Calculated properties

According to PBEsol ΔSCF on r2SCAN+rVV10 geometries, a surface Ru atom (bonded to 6 Al and 4 Ru, and to Cl and Mo of the adsorbate; 0.1 Å above the adsorbate-free surface's top heavy atom) beside reacted MoCl5 (split into Cl4Mo (on Al and Ru) and Cl (on Al and Ru)) on clean RuAl(110) (coverage 1.00 per nm²) (remark: its lab check passed, but had no case like this; other products may be lower) has a binding energy offset of the ruthenium 3d5/2 photoemission peak from the substrate's own peak of 0.11 eV.